PBEsol ΔSCF on r²SCAN+rVV10 geometries predicts that a surface Ta atom (bonded to H and 10 Ta; level with the adsorbate-free surface's top heavy atom; one of 2 alike) beside reacted HBr (split into Br (on Ta) and H (on Ta)) on Ta(110) (clean surface) (coverage 0.81 per nm²) (remark: other products may be lower) has a core-level Ta 4f7/2 binding energy (from the Fermi level, calibrated to one measured line) of 21.90 eV and a core-level Ta 4f7/2 binding-energy shift (relative to the substrate's own line) of 0.34 eV.